K8Li8Pb7VF48 (P312) was studied in PBE0 (remark: the magnetic order is undecided), where its net magnetic moment equals 0.01 μB/atom.

YMg4Pd (Pmma) was studied in MS2, where its net magnetic moment equals 0.00 μB/atom.

Cu3AuIn4Te8 (P1) was studied in r²SCAN+rVV10, where its net magnetic moment equals 0.00 μB/atom.

Ga5As3Te3 (Pmm2) was studied in HSE06, where its net magnetic moment equals 0.00 μB/atom.